Simulation summary

1. clean Ag(111), ordered monolayer of the amine C12H27N (R-NH2 → RNH2*, R = dodecyl), areal density 3.97 nm⁻², 2-molecule supercell: optB88-vdW on rev-vdW-DF2 geometries (remark: this kind of calculation missed its lab check; such changes were mostly too negative; noisy by about 0.05 eV) work function change upon coating -2.15 eV
2. bare rutile SnO2(110), ordered monolayer of the thiol C12H23F3S (R-SH → RS* + H*, R = 12,12,12-trifluorododecyl, H* on a surface anion), 3.11 molecules per nm², 2 per cell: optB88-vdW on rev-vdW-DF2 geometries (remark: this kind of calculation missed its lab check; sensitive to the slab's thickness; such changes were mostly too negative) work function shift ΔΦ on coating (vacuum-level step, excluding band bending) -0.33 eV
3. pristine NiAl(110), ordered monolayer of the alcohol C18H38O (R-OH → RO* + ½ H2, R = octadecyl), areal density 4.33 nm⁻², 1-molecule supercell: BEEF-vdW on rev-vdW-DF2 geometries (remark: this kind of calculation missed its lab check; such changes were mostly too negative) work function change upon coating -1.86 eV
4. clean Pt(111), ordered monolayer of the alcohol C4H10O (R-OH → RO* + ½ H2, R = butyl), areal density 4.28 nm⁻², 2-molecule supercell: BEEF-vdW on rev-vdW-DF2 geometries (remark: this kind of calculation missed its lab check; such changes were mostly too negative) work function change upon coating -0.87 eV
5. bare Al(111), ordered monolayer of the carboxylic acid C13H23F3O2 (R-COOH → RCOO* + ½ H2, R = 12,12,12-trifluorododecyl), 3.63 molecules per nm², 1 per cell: BEEF-vdW on rev-vdW-DF2 geometries (remark: this kind of calculation missed its lab check; such changes were mostly too negative; a thicker slab binds a little more weakly) work function change upon coating -0.28 eV
6. bare monoclinic HfO2(-111) substrate, ordered monolayer of the carboxylic acid C8H8O2 (R-COOH → RCOO* + H*, R = benzyl, H* on a surface anion), areal density 4.58 nm⁻², 2-molecule supercell: rev-vdW-DF2 (remark: this kind of calculation missed its lab check; such changes were mostly too negative) work function shift ΔΦ on coating (vacuum-level step, excluding band bending) -0.93 eV